Formula & Space group & System & Theory & Remark & Result \\
\hline
Hg$_2$ZnTe$_3$ & Cc & - & HSE06+D3 & - & formation energy per atom -0.30 eV atom⁻¹ \\
Na$_2$Zn$_7$Sn$_2$As$_8$ & P4$_2$/nmc & - & r2SCAN+rVV10 & - & bulk modulus 59 GPa \\
CuIn$_{31}$P$_{31}$I & R3m & nonmagnetic calculation & r2SCAN+rVV10 & - & average volume per atom 25.6 Å3/atom \\
CaAg$_2$Te$_2$ & P$\bar{3}$m1 & - & HSEsol & - & formation energy per atom -0.83 eV atom⁻¹ \\
CsSc$_6$Ta$_6$Ge$_3$C$_6$Cl$_6$ & P$\bar{6}$2m & - & r2SCAN & - & mass per unit volume 6.55 g/cc; energy above the convex hull of competing phases 59 meV per atom; energy of cohesion 6.19 eV atom⁻¹; Fermi-level density of states 0.56 per eV per atom \\
Ta4Ni3IrPt4 & Pm & - & r2SCAN & - & average volume per atom 14.9 Å3/atom \\
K$_2$NaVSe$_4$ & Fddd & - & HSE06 & - & calculated smallest valence-to-conduction band separation at the same k-point 2.18 eV; calculated energy gap including spin-orbit interaction 2.14 eV \\
Li$_2$MgBr$_4$ & I4/mmm & - & r2SCAN+rVV10 & - & calculated band-gap energy 4.50 eV \\
PrNiRhAs2 & P4/nmm & - & r2SCAN & - & average volume per atom 17.4 Å3/atom \\
Co$_6$Sn$_2$N & Fm$\bar{3}$m & - & r2SCAN & - & formation energy per atom 0.12 eV atom⁻¹ \\
Sr2Ag5Zn5 & Pmmm & neutral Zn vacancy & r2SCAN & - & change in net spin moment caused by a single vacancy 0.00 μB \\
Ra$_3$GaN$_3$ & Cmcm & - & r2SCAN & - & formation energy per atom -0.45 eV atom⁻¹ \\
famatinite Cu3SbS4 & I-42m & - & RPBE & −0.72 eV on another face & ΔE_H (RPBE) -0.49 eV \\
CoCuIn$_2$Sn$_4$ & C2/m & (1 3 0) slab, nonmagnetic calculation & r2SCAN & perhaps lowered by a distortion & surface energy 0.56 J/m² \\
NiPtSn & P6$_3$/mmc & (0001) slab, nonmagnetic calculation & r2SCAN & - & surface energy 0.89 J/m² \\
Ti7Ir2C6 & R-3m & - & r2SCAN & - & average volume per atom 11.2 Å3/atom \\
Zr$_8$C$_5$O$_4$ & C2/m & (3 1 1) slab & r2SCAN & - & surface energy 1.46 J/m² \\
Pd$_3$Bi & Pmma & (2 2 1) slab & r2SCAN & - & surface energy 1.04 J/m² \\
MoTeSe & Pnnm & - & r2SCAN+rVV10 & - & bulk modulus 43 GPa \\
CoGaAl$_2$ & Cmcm & - & r2SCAN & - & largest site-resolved magnetic moment 0.59 μB; saturation magnetization 0.00 T; absolute spin polarisation at the Fermi level 0.00 %; lowest energy among non-FM spin configurations, referenced to FM -11 meV per magnetic atom \\
Nb$_2$O$_5$ & Pba2 & - & r2SCAN & - & net magnetization 0.00 μ_B/atom \\
CaTi4SiN3 & P4/nmm & - & r2SCAN & - & mass per unit volume 4.10 g/cc; energy above the convex hull of competing phases 44 meV per atom; energy of cohesion 5.92 eV atom⁻¹; Fermi-level density of states 0.52 per eV per atom \\
Ba$_4$Cu$_3$O$_7$ & I$\bar{4}$3m & - & r2SCAN+U & - & shear modulus G 41 GPa; Young's modulus (Y) 107 GPa \\
MgScZrN$_3$ & P3$_1$12 & - & r2SCAN & - & formation energy per atom -1.80 eV atom⁻¹ \\
monoclinic CaSi$_2$O$_5$ & - & - & r2SCAN & - & net magnetization 0.00 μ_B/atom \\
Zr$_8$TiNbZn$_2$Sb$_4$ & I$\bar{4}$2m & - & r2SCAN+rVV10 & - & calculated band-gap energy 0.00 eV \\
Mg$_2$RhGa & Fm$\bar{3}$m & - & r2SCAN & - & shear modulus G 24 GPa; Young's modulus (Y) 66 GPa \\
SrLa$_2$Se$_4$ & I$\bar{4}$2d & (1 1 2) slab & r2SCAN & - & surface energy 0.64 J/m² \\
Bi$_2$CoO$_6$ & P4$_2$/mnm & - & r2SCAN+U & - & formation energy per atom -1.09 eV atom⁻¹ \\
V$_2$O$_5$·3H$_2$O & C2 & - & r2SCAN+rVV10 & - & average volume per atom 10.3 Å3/atom \\
Mg$_4$Au$_2$O$_3$ & P$\bar{3}$m1 & - & r2SCAN & - & net magnetization 0.00 μ_B/atom \\
Co$_5$Ni$_4$ & I4/mmm & - & r2SCAN & - & elongation of the Wulff shape 1.04; degree of flatness of the equilibrium particle shape 1; largest {hkl} Wulff area fraction 56 %; mean specific surface energy of the Wulff polyhedron 2.39 J/m²; formation energy at a particle size of 5 nm 0.202 eV atom⁻¹; sphericity Ψ of the equilibrium particle shape 0.94 \\